{"formula": "Sc2In3N5", "sg": "R3m", "case": "neutral Sc vacancy (site 2 of 2), 30-atom cell", "xc": "HSE06", "remark": "doubtful: the k-mesh, or the interpolation on it, may be too coarse", "calculated width of the largest electronic gap close to EF [eV]": 0.344, "calculated energy of the lowest unoccupied state relative to the highest occupied state [eV]": 0.344}
{"formula": "CaMgCu", "sg": "#189", "xc": "SevenNet-l3i5 (machine-learned potential)", "V/N [Å3/atom]": 23}
{"formula": "Ag2Zn4AlGaO8", "sg": "#38", "xc": "PBEsol", "remark": "doubtful: it relaxed to a cell whose proportions differ from the given one's by over 8%", "formation energy per atom [eV atom⁻¹]": -1.5}
{"formula": "Heusler ScNi2Ga", "case": "(110)-oriented surface, 8.4 Å film", "xc": "BEEF-vdW", "remark": "doubtful: it includes the strain energy of another functional's geometry", "surface formation energy [J/m²]": 1.4}